Relaxed structures from a DFT study of the aqueous cleavage of the Si-H bond of Si(OH)-H on an edge of a ten-atom cage cut from silicon and capped with H, as on a (100) face (a cluster model of silicon) by OH⁻ with N(CH3)4⁺; 3 further explicit waters, its parts already together

They can include metastable forms and fragments. Learned potentials proposed many of the starting structures.

The reactants' complex (4 C, 35 H, 1 N, 5 O and 10 Si atoms, singlet), relaxed in B3LYP-D4 in a continuum of water:
55
pbc="F F F"
O 0.076 -0.124 2.618
Si 0.871 1.27 2.455
H 1.357 1.821 3.765
Si 2.78 1.039 1.081
Si 3.937 3.066 0.821
Si 2.531 4.67 -0.156
Si 1.812 3.901 -2.254
Si 0.655 1.872 -2.01
Si 2.122 0.311 -1.049
Si -1.204 2.267 -0.633
Si -0.486 2.95 1.494
Si 0.672 4.977 1.241
O -2.502 -0.493 2.244
C -2.655 -3.65 -2.325
N -1.456 -2.817 -1.985
C -1.14 -1.906 -3.132
C -1.746 -2 -0.763
C -0.284 -3.714 -1.721
O -1.759 -3.185 2.722
O -0.447 -1.502 4.866
O 0.802 -2.498 1.745
H -1.523 -0.283 2.344
H 3.721 0.027 1.652
H 5.143 2.869 -0.034
H 4.409 3.566 2.144
H 3.266 5.96 -0.32
H 2.989 3.712 -3.15
H 0.927 4.919 -2.887
H 0.208 1.395 -3.352
H 3.301 0.147 -1.948
H 1.457 -1.017 -0.952
H -2.04 1.04 -0.526
H -2.049 3.319 -1.269
H -1.694 3.199 2.339
H 1.131 5.48 2.568
H -0.224 6.018 0.661
H -2.727 -0.227 1.341
H -2.873 -4.307 -1.475
H -2.426 -4.242 -3.218
H -3.501 -2.979 -2.516
H -0.255 -1.315 -2.873
H -2.001 -1.248 -3.3
H -0.945 -2.517 -4.021
H -1.967 -2.679 0.067
H -2.606 -1.354 -0.971
H -0.865 -1.393 -0.531
H 0.584 -3.088 -1.482
H -0.529 -4.368 -0.876
H -0.09 -4.307 -2.623
H -2.168 -2.316 2.515
H -0.859 -3.096 2.335
H -0.203 -0.923 4.092
H -0.941 -2.222 4.435
H 0.581 -1.559 2.028
H 0.834 -2.467 0.778

The products' complex (4 C, 35 H, 1 N, 5 O and 10 Si atoms, singlet), relaxed in B3LYP-D4 in a continuum of water:
55
pbc="F F F"
O -0.769 -1.276 1.13
Si 0.647 -1.376 0.393
H 4.45 -3.597 0.709
Si 0.492 -2.074 -1.861
Si -0.456 -0.397 -3.198
Si 0.874 1.537 -3.147
Si 3.037 1.009 -3.895
Si 3.986 -0.612 -2.487
Si 2.652 -2.536 -2.651
Si 4.044 0.215 -0.288
Si 1.863 0.667 0.455
Si 1.075 2.364 -0.961
O 1.684 -2.505 1.073
C -2.025 2.164 1.943
N -3.238 1.676 1.209
C -2.852 1.261 -0.18
C -3.823 0.503 1.938
C -4.253 2.776 1.139
O 1.979 -1.81 3.728
O -0.608 -0.929 3.712
O -2.896 -2.375 0.02
H -0.729 -1.068 2.714
H -0.34 -3.311 -1.987
H -1.832 -0.071 -2.731
H -0.572 -0.86 -4.611
H 0.283 2.58 -4.036
H 3.874 2.242 -3.903
H 2.988 0.493 -5.293
H 5.372 -0.917 -2.953
H 3.253 -3.644 -1.857
H 2.631 -2.976 -4.076
H 4.897 1.439 -0.275
H 4.705 -0.786 0.597
H 1.944 1.21 1.847
H -0.224 2.922 -0.504
H 2.05 3.494 -0.981
H 1.893 -2.33 2.024
H -1.286 1.355 1.968
H -1.621 3.031 1.41
H -2.323 2.442 2.961
H -2.453 2.136 -0.706
H -3.745 0.881 -0.689
H -2.089 0.48 -0.107
H -4.105 0.827 2.946
H -3.065 -0.285 1.987
H -4.703 0.155 1.386
H -4.524 3.067 2.161
H -5.134 2.403 0.602
H -3.81 3.624 0.604
H 1.055 -1.459 3.827
H 2.553 -1.034 3.814
H -1.207 -1.562 4.134
H 5.056 -4.01 0.915
H -2.075 -1.97 0.437
H -2.581 -3.184 -0.407

An intermediate (4 C, 35 H, 1 N, 5 O and 10 Si atoms, singlet), relaxed in B3LYP-D4 in a continuum of water:
55
pbc="F F F"
O -1.857 -1.047 0.212
Si -2.201 -0.142 -1.188
H -3.604 0.041 -1.685
Si -0.561 0.986 -2.487
Si -1.227 3.048 -3.399
Si -1.545 4.683 -1.752
Si 0.463 4.96 -0.568
Si 1.075 2.931 0.442
Si 1.414 1.382 -1.285
Si -0.701 2.251 1.815
Si -2.548 1.735 0.455
Si -3.214 3.846 -0.337
O -1.975 -1.685 -2.159
C 3.121 -2.459 0.95
N 2.425 -1.857 2.133
C 2.988 -0.495 2.406
C 0.959 -1.742 1.842
C 2.63 -2.733 3.332
O -0.974 -4.477 0.101
O 0.468 -2.815 -1.679
O -3.36 -3.827 -1.255
H -1.656 -1.984 0.057
H -0.133 0.173 -3.674
H -0.189 3.496 -4.374
H -2.493 2.884 -4.173
H -1.937 5.979 -2.384
H 1.538 5.428 -1.49
H 0.293 6.015 0.472
H 2.342 3.126 1.209
H 2.473 1.902 -2.202
H 1.93 0.095 -0.737
H -0.258 1.073 2.615
H -0.945 3.345 2.806
H -3.629 1.385 1.447
H -4.473 3.761 -1.139
H -3.487 4.837 0.748
H -2.129 -1.553 -3.106
H 2.689 -3.448 0.757
H 4.19 -2.545 1.181
H 2.968 -1.801 0.086
H 2.833 0.128 1.519
H 4.058 -0.597 2.621
H 2.462 -0.067 3.268
H 0.464 -1.295 2.711
H 0.562 -2.744 1.645
H 0.828 -1.103 0.964
H 3.705 -2.803 3.534
H 2.216 -3.724 3.113
H 2.109 -2.282 4.185
H -0.371 -3.946 -0.463
H -1.85 -4.35 -0.327
H -0.386 -2.37 -1.92
H 0.967 -2.147 -1.186
H -3.56 -4.415 -1.999
H -2.905 -3.04 -1.661

An intermediate (4 C, 35 H, 1 N, 5 O and 10 Si atoms, singlet), relaxed in B3LYP-D4 in a continuum of water:
55
pbc="F F F"
O -0.977 -1.325 -3.006
Si -0.53 -0.384 -1.712
H -0.007 -3.257 0.045
Si -1.68 1.652 -1.912
Si -1.009 3.134 -0.221
Si 1.313 3.466 -0.314
Si 1.826 4.413 -2.401
Si 1.185 2.95 -4.122
Si -1.132 2.594 -3.992
Si 2.331 0.916 -3.873
Si 1.804 -0.038 -1.795
Si 2.497 1.45 -0.119
O -3.505 -2.014 0.369
C -1.264 -1.773 3.447
N -0.125 -0.804 3.551
C 1.117 -1.434 2.995
C -0.452 0.433 2.768
C 0.098 -0.444 4.988
O 0.023 -3.785 -2.402
O -2.088 -4.412 0.855
O -0.944 -1.108 -0.29
H -0.628 -2.254 -2.948
H -3.152 1.421 -1.831
H -1.685 4.448 -0.42
H -1.415 2.623 1.115
H 1.725 4.403 0.773
H 1.117 5.715 -2.556
H 3.29 4.681 -2.487
H 1.52 3.56 -5.443
H -1.842 3.891 -4.174
H -1.566 1.684 -5.089
H 3.796 1.165 -3.988
H 1.946 -0.011 -4.975
H 2.532 -1.333 -1.645
H 3.951 1.745 -0.271
H 2.299 0.859 1.23
H -3.168 -2.917 0.56
H -2.163 -1.299 3.859
H -1.009 -2.673 4.02
H -1.415 -2.022 2.392
H 1.936 -0.71 3.067
H 1.343 -2.331 3.585
H 0.934 -1.704 1.949
H 0.384 1.135 2.861
H -0.599 0.15 1.72
H -1.367 0.872 3.181
H -0.818 0.017 5.377
H 0.332 -1.359 5.544
H 0.935 0.262 5.043
H 0.951 -3.894 -2.66
H 0.049 -3.639 -1.406
H -1.24 -3.989 0.521
H -2.259 -5.137 0.235
H -2.683 -1.545 0.107
H -0.513 -2.046 -0.107
